Computed values

| crystal | space group | case | experiment | functional | result |
|---|---|---|---|---|---|
| LiCu9Zn7Al2 | R3m | - | - | DFT-r2SCAN | total magnetic moment per atom 0.00 Bohr magnetons per atom |
| YGaTeO6 | P312 | - | - | DFT-r2SCAN | cell volume per atom 12.2 Å3/atom |
| CsAl2OF5 | I4_1md | - | - | DFT-HSE06 | formation energy -3.42 eV/atom |
| Pt2Ga2Sn | P-3m1 | - | - | DFT-PBEsol | cell volume per atom 18.4 Å3/atom |
| layered α-lithium aluminate | - | - | - | DFT-HSE06 | computed minimum direct band gap 8.54 eV |
| Li5Ca | P6/mmm | element: Ca | - | PBEsol, harmonic | softest optical mode frequency at q = 0 in GGA-PBEsol (negative if unstable) -34 cm⁻¹; PBEsol maximum zone-center phonon frequency without the nonanalytic term 376 cm⁻¹; PBEsol-calculated frequency of the lowest-lying cell-doubling phonon (negative for an unstable mode) -71 cm⁻¹; PBEsol minimum phonon frequency ω_min (negative if imaginary, otherwise set to 0) -71 cm⁻¹; ω_max (PBEsol phonons) 400 cm⁻¹ |
| Li2InSn | F-43m | - | - | DFT-r2SCAN | total magnetic moment per atom 0.00 Bohr magnetons per atom |
| Pt2SnSb | P-6m2 | - | - | DFT-r2SCAN | ρ(300 K) 14.9 μΩ·cm |
| cadmium tetraphosphide | P2_1/c | - | band gap = 1.0 eV (monoclinic), density = 3.9 g/cm³ (monoclinic) | DFT-HSE06 | computed minimum direct band gap 1.22 eV; crystal density 3.80 g/cm^3 |
| CaMnSn | P4/nmm | - | - | r2SCAN+rVV10 | crystal density 4.77 g/cm^3; energy relative to competing phases -37 meV/atom; cohesion energy 3.60 eV/atom |
| CsGaSn5 | I-4m2 | - | - | DFT-PBE | cell volume per atom 37.6 Å3/atom |
| Bi2GeTeSe3 | R3m | - | - | DFT-HSE06 | computed minimum direct band gap 1.15 eV |